compound	symmetry	system	theory	remark	result
HfTiO4	P-421m	(100) surface, 4.7 Å film	DFT (PBE)	-	electron affinity χ 4.14 eV
hafnium titanium nitride Hf3TiN4	No. 166	-	DFT (PBE)	-	density of states N(E) averaged over approximately E_F ± 0.4 eV 0.341 states/eV per atom
TlBiSSe(100) surface	No. 12	22.6 Å slab	DFT (PBE)	-	average nearest-neighbor distance 2.947 angstrom; extent of the slab's atomic coordinates along the surface normal 21.87 angstrom; closest atom–atom distance 2.823 angstrom
Si4C3Ge	No. 121	point defect B_C (site 1 of 2), on 1 of 12 sublattice sites	DFT (PBE)	doubtful	ΔE_sub 0.44 eV